With HSE, we obtain for a nearest-neighbor Nb_Hf–Va_O pair in monoclinic hafnium(IV) oxide (charge 0, spin 1/2, on the O site with 4 Hf at a mean 2.20 Å, about C1 symmetry, nucleus: Hf with 6 O at 2.06 to 2.19 Å, 3.35 Å from the atom with the most spin) (remark: hardly checked against measurements for such a metal; the isotropic part lacks core polarization) a hafnium-177 hyperfine interaction tensor eigenvalue closest to zero of -19.9 MHz, an intermediate-magnitude principal value of the ¹⁷⁷Hf hyperfine tensor of -21.8 MHz and a ¹⁷⁷Hf principal hyperfine coupling constant (largest in magnitude) of -25.4 MHz.

With HSE, we obtain for F on O's site next to W on Hf's site in HfZrO4 [Pc] (polar orthorhombic phase, Hf and Zr in alternate (001) planes, charge 0, spin 3/2, on the O site with 2 Hf and 1 Zr at a mean 2.11 Å, about C1 symmetry, nucleus: Hf with 7 O at 2.04 to 2.23 Å, 3.33 Å from the atom with the most spin) (remark: hardly checked against measurements for such a metal; the isotropic part lacks core polarization) a hafnium-177 hyperfine interaction tensor eigenvalue closest to zero of 4.91 MHz, an intermediate-magnitude principal value of the ¹⁷⁷Hf hyperfine tensor of 5.21 MHz and a ¹⁷⁷Hf principal hyperfine coupling constant (largest in magnitude) of 5.74 MHz.

Calculations on Hf on Al's site next to Hf on Al's site in θ-Al2O3 [C2/m] (charge +1, spin 1/2, on the Al site with 6 O at a mean 1.93 Å and the Al site with 6 O at a mean 1.93 Å, about Cs symmetry, nucleus: Hf with 6 O at 2.02 to 2.15 Å, part of the defect and with the most spin, mean of 2 alike) with HSE (remark: hardly checked against measurements for such a metal; the orbital term is left out, and may be large; the isotropic part lacks core polarization) yield a hafnium-177 hyperfine interaction tensor eigenvalue closest to zero of -20.8 MHz, an intermediate-magnitude principal value of the ¹⁷⁷Hf hyperfine tensor of -39.5 MHz and a ¹⁷⁷Hf principal hyperfine coupling constant (largest in magnitude) of -62.4 MHz.

Calculations on a nearest-neighbor La_Hf–Y_Hf pair in tetragonal hafnium(IV) silicate [I4₁/amd] (charge 0, spin 1, about C1 symmetry, nucleus: Hf with 8 O at 2.03 to 2.29 Å, 2.09 Å from the atom with the most spin) with HSE (remark: the defect's images may have set the spin's place; the isotropic part lacks core polarization) yield a hafnium-177 hyperfine interaction tensor eigenvalue closest to zero of -8.42 MHz, an intermediate-magnitude principal value of the ¹⁷⁷Hf hyperfine tensor of -8.89 MHz and a ¹⁷⁷Hf principal hyperfine coupling constant (largest in magnitude) of -9.55 MHz.